Mg3HgS4 (space group P-43m), at 3 GPa; DD-RSH-CAM; theoretical band gap 3.74 eV
PdNiTcSe6 (space group P312); rVV10; net magnetic moment 0.21 μB per atom
SnAlTi4 (space group C2/m); PBEsol (remark: without LO-TO splitting); highest zone-center phonon frequency 309 cm⁻¹
Be2Pb2P3Sb (space group C2), on the lattice of Be2Sn2P3Sb; PBEsol; lowest optical phonon at the zone centre (negative if imaginary) 54.29 cm⁻¹